* SbGaO2S (P4mm): r²SCAN cell volume per atom 15.5 A^3/atom
* In2Ga4AlP7 (Imm2, orthorhombic), ε_[100] = +1%, uniaxial: GFN1-xTB (tight binding) cell volume per atom 23.2 A^3/atom
* KAgZn3O4 (Cm), +1.6% biaxial strain in the (010) plane: r²SCAN cell volume per atom 13.7 A^3/atom
* Ba2MgF6 (I4/mmm, tetragonal): r²SCAN cell volume per atom 14.8 A^3/atom